First-principles data

r²SCAN+rVV10 predicts that Sb(SO4)Cl (P-1) has a formation enthalpy of -1.3 eV per atom.